{"compound": "the reaction Ru(C2H5)Cp(CO)2* → RuCp(CO)2* + C2H5* on Ru(0001) precovered with 1.9 (Cp) per nm²", "system": "1.59 nm² cell", "method": "harmonic transition-state theory on optB88-vdW//rev-vdW-DF2", "remark": "the same calculation in rev-vdW-DF2 missed its lab check on clean surfaces' barriers; may be too fast, as any rise to the separated fragments isn't counted", "log10(kf/s⁻¹) at 200 °C": 5.4, "log10(kf/s⁻¹) at 300 °C": 6.7, "log10(kf/s⁻¹) at 400 °C": 7.6, "log10 of the unblocked reaction probability per gas-surface encounter at 300 °C (no blocking by the layer)": 0.0}
{"compound": "conversion of adsorbed CH2CH(CH2)O and adsorbed oxygen into adsorbed CH2CH(CH)O and adsorbed OH on Mo(111)", "method": "harmonic transition-state theory on RPBE//rev-vdW-DF2", "lg(kf/s⁻¹) at 200 °C, site-normalised, unit coverages": 1.3, "lg(kf/s⁻¹) at 300 °C, site-normalised, unit coverages": 3.3, "lg(kf/s⁻¹) at 400 °C, site-normalised, unit coverages": 4.8, "log10 of the reverse rate coefficient in s⁻¹ per surface site at 300 °C, for unit coverages of the reacting species": 6.9}